DFT results

[SCAN] orthorhombic ordered MoGe0.5Si1.5 (Aem2, orthorhombic): electronic DOS in a window of about ±0.4 eV centered on the Fermi energy = 0.101 states/eV per atom
[PBEsol] Cr2SeTe (Pmn21), +0.8% uniaxial strain along [100]: net spin moment = 0.00 Bohr magnetons per atom
[PET-MAD-S 1.6 (machine-learned potential)] Na2ClF (P4/mmm): bulk modulus B_0 = 34 GPa
[optB88-vdW] tetragonal NiCu2Zn (P4/mmm, tetragonal), at 6 GPa: electronic DOS in a window of about ±0.2 eV centered on the Fermi energy = 0.273 states/eV per atom, mean Fermi speed = 6.456 10⁵ m/s
[LDA+SOC] orthorhombic YAlGe (Cmcm, orthorhombic): electronic DOS in a window of about ±0.2 eV centered on the Fermi energy = 0.279 states/eV per atom
[PBEsol] fcc ruthenium metal: lattice constant a = 3.766 Å, average distance from the Ru site to its 12 nearest neighbors = 2.663 Å
[LAK] tetragonal Ca2BiNbO6 (P4/mmm, tetragonal) (remark: doubtful: it includes the strain energy of another functional's geometry): E_form = -2.28 eV per atom
[TPSS] cubic Fe13Ge3 (Pm-3m, cubic): net spin moment = 1.61 Bohr magnetons per atom
[r2SCAN+rVV10] cubic STO, [110] axis strained uniaxially by -1%: E(ε) − E(0) = 1.155 meV per atom, uniaxial stress (tension positive) = -3.134 GPa
[HSE06@PBE] orthorhombic ordered InSe0.5S0.5 (Pmn21, orthorhombic): computed direct gap E_g,dir = 2.159 eV
[PBE0@PBE] rhombohedral tungsten diselenide (WSe2) (R3m, rhombohedral), at the lattice parameters of WS2: computed energy band gap = 1.67 eV; vs measured: unstrained WSe2 (phase not stated): band gap 1.2 eV (multilayer, approximate)
[PBEsol] huntite-type LaFe3B4O12 (remark: not the ground state): net spin moment = 0.75 Bohr magnetons per atom
[PBEsol] Ti2AlGaO6 (R3): lattice constant a = 5.024 Å, unit-cell edge length c = 13.51 Å, density = 4.865 g/cc, mean nearest-neighbor separation = 1.920 Å, smallest first-neighbour distance of oxygen = 1.875 Å, maximum first-shell bond length around oxygen = 2.148 Å
[HSE06@PBE] WMoS4, sheet, +1% biaxial strain in its plane: computed direct gap E_g,dir = 2.149 eV
[LDA] hexagonal ordered InGa0.5Al0.5O3 (P-6m2, hexagonal), [11-20] axis strained uniaxially by -3%: E(ε) − E(0) = 6.559 meV per atom, uniaxial stress (tension positive) = -6.518 GPa
[r2SCAN] CoPdGe (P4/nmm): density = 9.717 g/cc, mean nearest-neighbor separation = 2.400 Å, lattice constant a = 3.593 Å, unit-cell edge length c = 6.300 Å, average distance from the Co site to its 12 nearest neighbors = 2.606 Å